Computed values

According to TASK, interstitial O near the Si2N2O/Si(001) interface (0.6 Å on the Si side of interface 2, coordinated by 2 Si at charge 0 and by 2 Si at charge -2) (remark: one site in one model; one charge is only metastable; the defect moves or rebonds away from this site; the same calculation in HSE06 missed its lab check) has a thermodynamic charge-state transition energy (0/-1) from the top of the silicon valence band of 4.09 eV.
According to TASK, an O vacancy with added N near the interface of SiO2 on Si(001) (model 3) (5.6 Å into the amorphous SiO2 from interface 1) (remark: one site in one model; one charge is only metastable; the same calculation in HSE06 missed its lab check) has a thermodynamic charge-state transition energy (0/-1) from the top of the silicon valence band of -0.66 eV.
According to HISS, a Si vacancy near the interface of Si4O5N2 on Si(001) (7.7 Å into the Si from interface 1, at a site bonded to 4 Si) (remark: one site in one model; a nearby site is lower; a lower state of another sort isn't counted; a broken-symmetry spin state; the same calculation in HSE06 missed its lab check) has a thermodynamic charge-state transition energy (+1/0) from the top of the silicon valence band of 0.19 eV.
According to r2SCAN, interstitial H near the HfSiO4/Si(001) interface (d = 3.7 Å into Si from interface 1, upper HfSiO4/Si(001) face, 2-fold Si coordination for q = +1, 1-fold for q = -1) (remark: one site in one model; a metastable level in HSE06; its depth differs with its charge; the same calculation in HSE06 missed its lab check) has a thermodynamic charge-state transition energy (+1/0) from the top of the silicon valence band of 0.41 eV.
At the HSE06 level, an N dangling bond (backed by two Si) near the interface of Si3N4 on Si(001) (0.6 Å into the Si from interface 1) (remark: one site in one model; this method failed its lab check) shows a thermodynamic charge-state transition energy (0/-1) from the top of the silicon valence band of 0.28 eV.
According to HISS, a V_Si-2H complex near the HfO2/Si(001) interface (3.1 Å deep in Si, interface 1, top HfO2/Si(001) interface) (remark: one site in one model; the passivant doesn't stay bonded at the defect; includes a wider rearrangement of the stack; its rebonding leaves an atom further out short of a bond; its depth differs with its charge; the same calculation in HSE06 missed its lab check) has a thermodynamic charge-state transition energy (+4/0) from the top of the silicon valence band of 0.46 eV.
According to r2SCAN, H interstitial near the interfaces of Hf0.5Zr0.5O2 on SiO2 on Si(001) (1.7 Å into a-SiO2 from interface 2 (first SiO2-Hf0.5Zr0.5O2 interface), bonded to 1 O for q = +1, to 2 Hf for q = -1) (remark: one site in one model; one charge is only metastable; the same calculation in HSE06 missed its lab check) has a thermodynamic charge-state transition energy (+1/0) from the top of the silicon valence band of 2.33 eV.